Calculated properties

| Crystal | Space group | System | Method | Remark | Result |
|---|---|---|---|---|---|
| additional magnesium atom in the amorphous La₂Si₂O₇ matrix | - | most stable site in each amorphous cell, cell-averaged | DD-PBE0 on r2SCAN geometries | not checked against measurements; a learned potential made the glass; a charge between them is left out, as it didn't stay on the guest | (0/2+) defect level above the top of the valence band 5.48 eV |
| V_Si near the interface of HfO₂/SiO₂ on Si₀.₇₅Ge₀.₂₅(001) strained to Si | - | interface 1 (upper (001) face of Si₀.₇₅Ge₀.₂₅ under SiO₂), 3.1 Å into Si₀.₇₅Ge₀.₂₅ | HISS | one site in one model; shallow levels aren't counted; the defect moves or rebonds away from this site; a nearby site is lower; a lower state of another sort isn't counted | stable charge state at the VBM of Si₀.₇₅Ge₀.₂₅ 1 e; thermodynamically stable charge state at E_F = E_CBM in Si₀.₇₅Ge₀.₂₅ -2 e |
| adsorbate-free (0001) surface of the α polymorph of Al₂O₃ | - | band of the symmetric C-H stretch of CH3 bonded to N (2 modes per cell) at the reacting site after the step SiMe2(NMe2)2 → SiMe2(NMe2)* + NMe2*, computational cell 1.4 nm² in area | DFT-PBEsol | such values missed their lab check in r2SCAN+rVV10; other bonds also changed, which the equation doesn't show; the product may have lower forms | intensity-weighted ⟨ν̃_harm⟩ 2938 cm⁻¹ |
| wurtzite AlN | P6₃mc, hexagonal | Zn(Al)–C(N), lowest formation energy configuration for each q | hybrid DFT (HSE06) | not checked against measurements | relaxation volume for q = -1, E_F at the VBM 7.6 Å3; charge-state -1 relaxation volume, Fermi level pinned to the conduction band edge 0.6 Å3; strain derivative of the defect formation energy, dE_f/dε, for biaxial tension in the (001) plane, q = -1, E_F at the VBM -317 meV/%; dE^f/dε under [100] uniaxial tension, charge state -1, E_F = E_V -112 meV/% |
| 2H-MoSe₂ | - | Pb(Mo) center, μ_i = μ_i(pure element) for every species | r2SCAN+rVV10 with HSE06 band edges | not checked against measurements | defect formation energy with E_F halfway between the VBM and CBM 5.17 eV; ground-state defect charge for E_F − E_V = E_g/2 -1 e |
| bare, unpassivated (1̄11) surface of the monoclinic polymorph of HfO₂ | - | surface Hf atom (bonded to 6 O, and to O of the adsorbate; 0.8 Å below the adsorbate-free surface's top heavy atom) beside adsorbed atomic O, θ = 0.76 nm⁻² | HSE06 ΔSCF on r2SCAN+rVV10 geometries | its lab check passed, but had no case like this; its calibration, in a metal, may not carry over; less sure for a transition metal in a compound | Hf 4f7/2 binding energy (referenced to the vacuum level of the adsorbate-free surface, calibrated to one measured line) 21.46 eV |
| elementary step Al(CH₂CHCH₂)(C₂H₅)* + * → Al(CH₂CHCH₂)* + C₂H₅* on Al-terminated Ni₂Al₃(101̄1) | - | - | harmonic transition-state theory on rev-vdW-DF2 | this method missed its lab check on barriers; the saddle has no imaginary mode on a rigid slab; the barrier may be too low, as DFT didn't follow the whole path | log10(k_f/s⁻¹) at 200 °C 4.6; log10(k_f/s⁻¹) at 300 °C 6.3; log10(k_f/s⁻¹) at 400 °C 7.4; log10 k_b (s⁻¹ per site, unit coverages) at 300 °C 4.6 |
| BCl₃ adsorbate on a clean TiC(100) substrate | - | molecular adsorption, coverage 0.82 nm⁻² | vdW-DF2 | the same calculation in r2SCAN+rVV10 missed its lab check | E_ad (negative values indicate attraction to the surface) -1.26 eV |
| amorphous In-Ga oxide (In:Ga = 1:2) | - | O atom (bonded to 2 In and 2 Ga; 2.75 Å from the defect) at an O vacancy holding two H (charge 0; as two H on metals; the missing O was bonded to 3 Ga; nearest metals Ga at 1.9 Å, Ga at 2.3 Å, Ga at 2.7 Å, Ga at 3.0 Å and Ga at 3.3 Å) | DFT (r2SCAN) | such values missed their lab check; a learned potential made the glass; includes a lasting rearrangement of the glass | ¹⁷O C_Q -1.58 MHz; quadrupolar asymmetry 0.83 |
| otherwise H-covered Ge(001)-2×1 | - | reaction SiH3CH3(g) → SiH3* + CH3* (dissociative adsorption; SiH3 goes to the Sn atom and CH3 to the Ge atom) at neighbouring atoms of two dimers in one row (bare Ge and bare Sn), 2.56 nm² cell | r2SCAN+rVV10 | this method missed its lab check on barriers | ΔE‡ (from the adsorbed state) 1.34 eV; E_TS relative to separated reactants 0.80 eV; energy barrier of the reverse step 2.29 eV; overall kinetic barrier (largest cumulative energy climb between any state and a later one) 1.34 eV |
| zinc-blende GaAs | - | O(As)–B(Ga), charge -1, Cs symmetry, atom: the defect's O, with 1 B and 1 Ga as neighbours | DFT (r2SCAN) | - | B-O-Ga angle 141 degrees |
| cubic ZrN (zirconium nitride) | Fm3̄m, cubic | fully relaxed (111)[1̄1̄2] shear deformation | DFT (r2SCAN) | - | modulus of rigidity at low strain 172 GPa |
| bare GaN(101̄0) surface | - | Ru atom (in O4Ru; bonded to 4 O, and to N of the surface) of reacted RuO4 (split into O3Ru (on Ga and N) and O (on Ga)), θ = 1.01 nm⁻² | r2SCAN ΔSCF on r2SCAN+rVV10 geometries | not checked against measurements; other products may be lower; less sure, as electrons probably drifted into a level that the hole pulls down; less sure for a transition metal in a compound | Ru 3d5/2 BE shift from Ru with 4 bonded O neighbors in RuO₄ vapor -6.56 eV; final-state component ΔE_final of the Ru 3d5/2 shift from Ru bonded to 4 O in RuO₄ gas -3.44 eV |
| free-standing (001) slab of polar orthorhombic (Pca21) ZrO₂ with 6 cation layers | - | polar axis along c, NH substituted for O, 2 per face per 27 Å² cell, face polarity as cut | HSE06 on r2SCAN+rVV10 geometries | not checked against measurements; the film left that phase as it relaxed, and what it became depends on the search; sensitive to the arrangement of H; the k-mesh can miss a band edge | χ (P⁺ surface) 1.18 eV; electron affinity E_vac − E_C on the side with negative bound polarization charge 1.18 eV |
| bixbyite In₂O₃ | - | N(O)–Mo(In), lowest formation energy configuration for each q | DFT (r2SCAN) | not checked against measurements | min eig(P_ij), elastic dipole tensor, q = +2, E_F − E_VBM = 0 (positive for expansion) -2.9 eV; elastic dipole P_mid (intermediate eigenvalue, positive for outward expansion of the crystal), charge +2, E_F = VBM -2.3 eV; largest principal value of the elastic dipole tensor in charge state +2 with the Fermi level at the VBM (positive for lattice expansion) 1.2 eV |
| amorphous GeO2 | - | reaction Ge-O + CH3OH → Ge-OCH3 + H-O of one molecule with one Ge-O bond, at one 1.76 Å bond picked as typical, with the attacked Ge bonded to 4 O, and the leaving O to 2 Ge at an angle of 116° to the bond | r2SCAN on r2SCAN+rVV10 geometries | barely checked against measurements; a learned potential made the glass; probably about 0.2 eV too low, to judge by coupled cluster on molecules; the highest of 2 saddles; a higher saddle may lie on the way | saddle-point energy (isolated molecule + pristine glass taken as zero) 1.20 eV; E_act with respect to the molecule's most favorable state next to the bond 0.89 eV |
| the reaction H2O* → OH* + H* on Mo(321) precovered with 7.2 Cl per nm² | - | 1.11 nm² cell | optB88-vdW//rev-vdW-DF2 | not checked against measurements | reaction energy with each species adsorbed separately -1.27 eV |
| adsorbate-free GaN(101̄0) | - | reaction Ga(CH3)3(g) → Ga(CH3)2* + CH3* (dissociative adsorption; Ga(CH3)2 goes to the N atom and CH3 to the Sc atom) at two bonded surface atoms (bare Sc and bare N), slab model with a 1.32 nm² lateral cell | RPBE//r2SCAN+rVV10 | not checked against measurements | energy of adsorption before reaction, with negative values for bound states -0.88 eV |
| HfS₂ (P-3m1) with 11.1% of the Hf sites occupied by Ta (1.7×10²¹ cm⁻³) | - | non-SOC calculation, bulk layered phase, ordered array of charge-neutral dopants, undoped lattice constants from r2SCAN+rVV10 | LAK on r2SCAN+rVV10 geometries | not checked against measurements | spin magnetic moment per dopant atom 0.99 μ_B; local magnetic moment of Ta 0.41 μ_B; magnetic moment on the atoms neighboring Ta 0.00 μ_B |
| F on O's site in amorphous Ga-Zn oxide (Ga:Zn = 1:1) | - | at an O site originally bonded to Ga at 1.85 Å, Ga at 1.86 Å, Ga at 1.87 Å | DFT (r2SCAN) | a learned potential made the glass; not checked against measurements; one site in one model | Fermi level, counted upwards from the conduction band minimum, at which the ion takes two electrons and parts into a neutral O vacancy and a distant ion (charge +1) -0.06 eV |
| B diffusion along the Σ11 [11̄0] symmetric tilt boundary with a (113) boundary plane in fcc Ir | - | - | DFT-PBEsol | the same calculation in r2SCAN missed its lab check | relative energy of substitutional B, referenced to the most stable B state there 1.03 eV; energy of the B interstitial relative to the lowest-energy B configuration there 0.00 eV |
| gaseous RhCp(CNMe) | - | name: (cyclopentadienyl)(methyl isocyanide)rhodium | G0W0@ωB97X-D3(BJ)//ωB97X-D3(BJ) | not checked against measurements; a ground state's spin is unsure | binding energy of occupied level 7, counted from the highest, with levels of like energy grouped 8.4 eV; binding energy of occupied level 8, counted from the highest, with levels of like energy grouped 8.8 eV; binding energy of occupied level 9, counted from the highest, with levels of like energy grouped 9.5 eV; binding energy of occupied level 10, counted from the highest, with levels of like energy grouped 10.0 eV; binding energy of occupied level 11, counted from the highest, with levels of like energy grouped 12.3 eV; binding energy of occupied level 12, counted from the highest, with levels of like energy grouped 12.6 eV |
| arsenic-doped CdTe (F-43m) with a dopant concentration of 2.3×10²⁰ atoms/cm³ (1.56% of the tellurium replaced) | - | ordered doping with neutral centers, lattice parameters constrained to undoped r2SCAN+rVV10 values, excluding spin-orbit coupling | DFT (r2SCAN) | the same calculation in HSE06 missed its lab check | optical band gap widening of the undoped host with the same number of holes in the rigid-band model 0.161 eV; hole optical mass from rigid-band filling of the pure host to the same carrier concentration 0.599 mₑ; ħω_p (unscreened, undoped host in the RBA, equal hole density) 0.721 eV |
| α-As₂Te₃ | - | Niᵢ center | r2SCAN+rVV10 with HSE06 band edges | a lower state may be missing; spin-orbit coupling matters here, and is left out; less sure for a partly filled d or f shell; a charge may not be stable; this method missed its lab check | (0/2+) defect level above the top of the valence band 0.01 eV; (0/2+) defect level below the bottom of the conduction band 0.75 eV |
| amorphous oxide with a metal composition of In:Ga:Zn = 2:1:3 | - | O atom (of a hydroxyl; neighbours In at 2.16 Å (which has 6 O), In at 2.22 Å (5 O), Zn at 2.28 Å (5 O); H at 0.964 Å; 0.96 Å from the defect) at interstitial H (charge +1; as a hydroxyl; nearest metals In at 2.7 Å, In at 2.8 Å, Zn at 2.8 Å, Zn at 2.8 Å and Ga at 3.1 Å) | DFT (r2SCAN) | such values missed their lab check; a learned potential made the glass; includes a lasting rearrangement of the glass | ¹⁷O C_Q -6.83 MHz; quadrupolar asymmetry 0.42 |
| clean Si0.5Ge0.5(001)-2×1 | - | band of the rock of CH3 bonded to Si (mixed with the wag of SiH2 bonded to C and Si; 2 modes per cell) at the reacting site after the step SiH3CH3(g) → SiH2CH3* + H* (at the two atoms of one dimer (bare Si and bare Si)), 2.5 nm² cell | r2SCAN+rVV10 | the product may have lower forms | position of the band's lowest-lying mode in the harmonic approximation 870 cm⁻¹; ν̃_harm of the band's highest-wavenumber component 889 cm⁻¹; harmonic frequency ω seen with the IR field perpendicular to the surface plane 870 cm⁻¹; infrared absorption wavenumber (harmonic approx., in-plane field) 875 cm⁻¹ |
| RhCl₂ adsorbed on P-precovered Rh(211) with 3.7 P atoms per nm² | - | slab area 1.07 × 10⁻¹⁴ cm² per cell | r2SCAN+rVV10//rev-vdW-DF2 | the same calculation in rev-vdW-DF2 missed its lab check on clean surfaces; the slab's lower magnetic state isn't used | E_f [reference phases: Rh(s), HCl(g), H₂(g)] -1.95 eV; adsorption energy penalty vs. the clean surface (positive = weaker binding) 0.86 eV |
| amorphous Si₃N₄ with NH₂ and NH surface densities of 4.3 and 4.3 nm⁻² | - | etch step (*N)3Si(OH) + H2O(g) + H2O(g) → (*N)2Si(OH)2 + *NH + H2O(g) (H2O breaking the Si-N back bond, with a second H2O as the proton's relay), Si site with initial bond lengths Si-O 1.65 Å and Si-N 1.73, 1.78, 1.79 Å, breaking the 1.78 Å bond, 1.16 nm² cell | transition-state theory on HSE06-D3(BJ)//r2SCAN+rVV10 | r2SCAN+rVV10 missed its lab check on barriers; a higher saddle may lie on the way; its edge-sharing tetrahedra may be unusually reactive; one patch of a glass that a learned potential made; one site of one small amorphous model; the surface is metastable, as it has a lower form | log10 of the rate constant in s⁻¹ for passage from the adsorbed state through the TS at 25 °C -16.0; log10 of the rate constant in s⁻¹ for passage from the adsorbed state through the TS at 250 °C -4.2; log10 of the rate constant in s⁻¹ for passage from the adsorbed state through the TS at 600 °C 1.9 |
| amorphous SiO2 with 4.1 OH per nm² | - | band of the Si-O stretch of OH bonded to Si (mixed with the motion of the slab's own bonds; 4 modes per cell) at the reacting site before the step O-H* + SiH3(NiPr2) → O-SiH3* + HNiPr2, 1.5 nm² cell | r2SCAN+rVV10 | not checked against measurements; one small patch, and a learned potential made the glass | IR intensity per cell from the dynamic dipole normal to the surface 240 km/mol |
| H-terminated Ge(110) (one H per surface Ge atom) | - | etch step (*Ge)(*GeH)2GeH + HBr(g) → (*GeH)2GeHBr + *GeH (HBr breaking the Ge-Ge back bond), simulation box with 1.36 nm² in-plane area | transition-state theory on HSE06-D3(BJ)//r2SCAN+rVV10 with a ωB97M-V cluster correction | r2SCAN+rVV10 missed its lab check on barriers | common logarithm of the rate in s⁻¹ per empty site for crossing the barrier from the gas at 1 Torr and 25 °C -32.5; common logarithm of the rate in s⁻¹ per empty site for crossing the barrier from the gas at 1 Torr and 250 °C -17.1; common logarithm of the rate in s⁻¹ per empty site for crossing the barrier from the gas at 1 Torr and 600 °C -8.8; log10 of the rate constant in s⁻¹ for passage from the adsorbed state through the TS at 25 °C -25.1 |
| reaction HCOOH* → HCO* + OH* on Ru(0001) precovered with 1.9 (MeCp) per nm² | - | slab area 1.59 × 10⁻¹⁴ cm² per cell | RPBE//rev-vdW-DF2 | the clean surface's cell may differ in width | change in apparent activation energy relative to the clean surface, both measured from the gas phase 0.10 eV |
| amorphous indium-gallium oxide (1:1 In:Ga) | - | O atom (bonded to 3 In and 1 Ga; 2.89 Å from the defect) at interstitial H (charge -1; as a hydroxyl; nearest metals In at 2.4 Å, Ga at 2.4 Å, Ga at 2.5 Å, Ga at 2.8 Å and Ga at 3.1 Å) | HSE06 on r2SCAN geometries | such values missed their lab check; a learned potential made the glass; it may ionize in a larger cell; metals trap two of the electrons, and in HSE06 such forms are almost never as stable as charge +1 | ¹⁷O C_Q 4.23 MHz |